[LAK on r²SCAN geometries] Ti-doped β-Ga2O3 (C2/m, 1.67% of Ga sites substituted, 6.3×10²⁰ cm⁻³), neutral dopants periodically arranged on sites with 6-fold oxygen coordination, undoped lattice constants from r2SCAN, SOC omitted (remark: the same calculation in HSE06 missed its lab check; dopant states pin the Fermi level, so the carrier count is an estimate): Burstein–Moss shift of the undoped host at the same electron concentration in the rigid-band approximation = 0.166 eV, optical mass m_opt of the unperturbed host bands filled to the same electron concentration = 0.291 m_0, unscreened plasma energy Ep for an equal density of conduction electrons in the frozen band structure of the undoped crystal = 0.459 eV
[HSE06 hybrid DFT] Si dangling bond (backed by two N and one O) with added O near the interface of Si4O5N2 on Si(001), depth in a-Si4O5N2 = 4.1 Å, relative to interface 1 (remark: one site in one model; the site was built around H, so may be tight; a lower structure may be missing; the passivant also bonds to other atoms; its rebonding leaves an atom further out short of a bond; not checked against measurements): energy required to remove the O atom to a free neutral atom at fixed defect charge +1 = 6.71 eV, energy required to remove the O atom to a free neutral atom at fixed defect charge 0 = 6.38 eV, energy required to remove the O atom to a free neutral atom at fixed defect charge -1 = 6.70 eV, Eb vs. free O atom (EF = EV of Si, positive if bound) = 6.60 eV, binding energy referenced to a single O atom in vacuum (Fermi level midway between the Si VBM and CBM, positive for exothermic binding) = 6.38 eV, E_bind (isolated O atom reference, EF = E_CBM(Si), > 0 if bound) = 6.52 eV